1. AlB2-type titanium diboride: DFT (r2SCAN) phonon-limited resistivity at 300 K along the most conductive direction (r2SCAN) 6.21 uOhm cm, resistivity anisotropy ρ_max/ρ_min (r2SCAN) 1.28, r2SCAN electron-phonon resistivity at 77 K in the Ziman approximation 0.18 uOhm cm, temperature coefficient of resistivity (TCR) due to electron-phonon scattering at 300 K, calculated with r2SCAN 0.551 % per K, r2SCAN Drude scattering time τ at 300 K 51.6 fs, ħω_p (r²SCAN) 3.76 eV
2. AcB4 (P4/mbm, tetragonal): DFT (r2SCAN) phonon-limited resistivity at 300 K along the most conductive direction (r2SCAN) 13.95 uOhm cm, resistivity anisotropy ρ_max/ρ_min (r2SCAN) 2.07, ρph(77 K) from Ziman's resistivity formula 1.65 uOhm cm, temperature coefficient of resistivity (TCR) due to electron-phonon scattering at 300 K, calculated with r2SCAN 0.527 % per K, r2SCAN Drude scattering time τ at 300 K 31.7 fs, ħω_p (r²SCAN) 2.69 eV
3. LiMgZr4N6 (Pmmm): DFT (r2SCAN) phonon-limited resistivity at 300 K along the most conductive direction (r2SCAN) 34.37 uOhm cm, resistivity anisotropy ρ_max/ρ_min (r2SCAN) 2.55, r2SCAN electron-phonon resistivity at 77 K in the Ziman approximation 2.85 uOhm cm, temperature coefficient of the phonon-limited resistivity at 300 K 0.465 % per K, r2SCAN Drude scattering time τ at 300 K 11.0 fs, ħω_p (r²SCAN) 3.20 eV
4. Hf3Be4C5 (R-3m): DFT (r2SCAN) phonon-limited resistivity at 300 K along the most conductive direction (r2SCAN) 39.60 uOhm cm
5. KAg3Au2 (P6/mmm, hexagonal): DFT (r2SCAN) phonon-limited resistivity at 300 K along the most conductive direction (r2SCAN) 3.83 uOhm cm, resistivity anisotropy ρ_max/ρ_min (r2SCAN) 3.41, r2SCAN electron-phonon resistivity at 77 K in the Ziman approximation 1.63 uOhm cm, temperature coefficient of resistivity (TCR) due to electron-phonon scattering at 300 K, calculated with r2SCAN 0.340 % per K, r2SCAN Drude scattering time τ at 300 K 18.5 fs, ħω_p (r²SCAN) 6.05 eV
6. SiBC2 (P-4m2, tetragonal): DFT (r2SCAN) phonon-limited resistivity at 300 K along the most conductive direction (r2SCAN) 10.50 uOhm cm, resistivity anisotropy ρ_max/ρ_min (r2SCAN) 1.39, r2SCAN electron-phonon resistivity at 77 K in the Ziman approximation 0.50 uOhm cm, temperature coefficient of resistivity (TCR) due to electron-phonon scattering at 300 K, calculated with r2SCAN 0.596 % per K, r2SCAN Drude scattering time τ at 300 K 10.0 fs, ħω_p (r²SCAN) 6.50 eV
7. LaCu2Al3 (P6/mmm, hexagonal): DFT (r2SCAN) phonon-limited resistivity at 300 K along the most conductive direction (r2SCAN) 16.21 uOhm cm, resistivity anisotropy ρ_max/ρ_min (r2SCAN) 1.00, r2SCAN electron-phonon resistivity at 77 K in the Ziman approximation 2.61 uOhm cm, temperature coefficient of resistivity (TCR) due to electron-phonon scattering at 300 K, calculated with r2SCAN 0.367 % per K, electron mean free time in the Drude model at 300 K 15.1 fs, ħω_p (r²SCAN) 4.46 eV
8. Ti2TaC3 (P-3m1, trigonal): DFT (r2SCAN) phonon-limited resistivity at 300 K along the most conductive direction (r2SCAN) 15.01 uOhm cm, resistivity anisotropy ρ_max/ρ_min (r2SCAN) 1.13, r2SCAN electron-phonon resistivity at 77 K in the Ziman approximation 1.25 uOhm cm, temperature coefficient of resistivity (TCR) due to electron-phonon scattering at 300 K, calculated with r2SCAN 0.483 % per K, r2SCAN Drude scattering time τ at 300 K 10.1 fs, ħω_p (r²SCAN) 5.47 eV